Calculated properties

Crystal & Space group & Case & Method & Remark & Result & measured \\
\hline
NaSbTe$_2$(11-20) & P3m1 & 15.6 Å film & optB86b-vdW & doubtful: it includes the strain energy of another functional's geometry & surface energy 0.16 J/m² & - \\
AuCuSn$_8$ & C222 & - & PET-MAD-S 1.6 (machine-learned potential) & - & lowest optical phonon at the zone centre (negative if imaginary) 31.93 cm⁻¹ & - \\
SnSiGe2 & P-4m2 & - & PET-OMat-S (machine-learned potential) & - & bulk modulus 55 GPa & - \\
Ga$_2$InN$_6$Sc$_3$ & P3m1 & - & GGA-PBEsol & - & bulk modulus 152 GPa & - \\
LaLu(11-20) & P-6m2 & 5.3 Å film & GGA-PBEsol & doubtful & density of states within about 0.2 eV of the Fermi level 1.929 states/eV per atom & - \\
millerite (NiS) & - & (11-20) surface plane, 9.4 Å film & SevenNet-l3i5 (machine-learned potential) & - & surface energy 0.33 J/m² & - \\
BiCu$_2$Ga & P-6m2 & substitutional Pb on the Bi site (Pb$_\text{Bi}$), 1 in 8 & GGA-PBEsol & - & lattice constant a 4.053 Å; lattice constant c 5.050 Å; mean distance from the doped site to its 6 nearest neighbours 2.698 Å; change in volume per atom -0.311 % & - \\
MoReS$_8$Ti$_2$ & Pmm2 & - & PBE+D3(BJ) & - & volume 17.5 Å³ per atom & - \\
β-Ge3N4 & P63/m & (0001) surface, 7.7 Å film & GGA-PBE & - & electron affinity 5.29 eV & - \\
RbSn$_3$ & - & (0001) slab, about 8 Å thick, with Li for the outermost Rb & GGA-PBE & - & density of states within about 0.2 eV of the Fermi level 0.361 states/eV per atom & - \\
La$_2$Sb & I4/mmm & substitutional Sn on the Sb site (Sn$_\text{Sb}$), 1 in 10 & r²SCAN & - & density of states within about 0.4 eV of the Fermi level 1.036 states/eV per atom & - \\
Ag & C2/m & (100) surface, 10.3 Å film & GGA-PBE & - & surface energy 0.87 J/m² & Ag (Fm-3m): mean surface energy = 1.14 J/m² \\
AlAs$_2$Ga$_2$N(010) & Imm2 & 3.8 Å film & GGA-PBE & - & mean distance to the nearest neighbour 2.156 Å; distance between the film's outermost nuclei 3.701 Å; shortest distance between two atoms 1.883 Å & - \\
HfZrN2 & P-6m2 & - & r²SCAN & - & formation energy -1.96 eV per atom & - \\
GaInSe$_2$ & P6$_3$mc & free-standing 2D crystal, 4 layers & LDA+SOC & doubtful & electron affinity 5.41 eV & - \\
Ge$_3$Ni$_2$ & P-3m1 & - & SevenNet-l3i5 (machine-learned potential) & - & formation energy -0.13 eV per atom & - \\